Calculated properties

We ran r2SCAN on the magnesium ruthenium germanide Mg2RuGe (No. 194) and found that its (ρλ)_max (worst transport axis) is 17.2 ×10⁻¹⁶ Ω m².

We ran r2SCAN on intermetallic ScMg3Au12 (No. 123) and found that its (ρλ)_max (worst transport axis) is 15.9 ×10⁻¹⁶ Ω m².

We ran r2SCAN on intermetallic Pd14InGa (No. 123) and found that its (ρλ)_max (worst transport axis) is 10.5 ×10⁻¹⁶ Ω m².

We ran r2SCAN on B2CFe2Y2 (No. 12) and found that its (ρλ)_max (worst transport axis) is 94.0 ×10⁻¹⁶ Ω m².

We ran r2SCAN on intermetallic HfAu4Zn2 (No. 166) and found that its (ρλ)_max (worst transport axis) is 21.2 ×10⁻¹⁶ Ω m².

When intermetallic Ta3Mo2Ir (No. 123) is calculated with r2SCAN, the (ρλ)_max (worst transport axis) is 16.0 ×10⁻¹⁶ Ω m².

We ran r2SCAN on intermetallic SrY4Mg5 (No. 123) and found that its (ρλ)_max (worst transport axis) is 32.0 ×10⁻¹⁶ Ω m² and its spin polarization of the current is 14 %.

We ran r2SCAN on As3CaGeRh6 (No. 187) and found that its (ρλ)_max (worst transport axis) is 23.0 ×10⁻¹⁶ Ω m².

We ran r2SCAN on BaAg2ZnIn (Imm2) and found that its (ρλ)_max (worst transport axis) is 26.8 ×10⁻¹⁶ Ω m².

When Ti6Sn2ON (C2/m) is calculated with r2SCAN, the (ρλ)_max (worst transport axis) is 24.3 ×10⁻¹⁶ Ω m².

We ran r2SCAN on intermetallic Hf3AuGa3 (No. 12) and found that its (ρλ)_max (worst transport axis) is 24.2 ×10⁻¹⁶ Ω m².

When TiRhPtZn (I-4m2) is calculated with r2SCAN, the (ρλ)_max (worst transport axis) is 45.3 ×10⁻¹⁶ Ω m².